Computed values

ZnTe (F-43m) with Ga on 1.56% of the Zn sites (2.8×10²⁰ cm⁻³), periodic array of neutral dopants, at the undoped r2SCAN+rVV10 lattice, no spin-orbit coupling
functional: TASK on r²SCAN geometries
remark: not checked against measurements
fraction of the conduction band edge state on gallium: 0.7 %
conduction-band-edge spin splitting ΔEc (minority − majority): 0.014 eV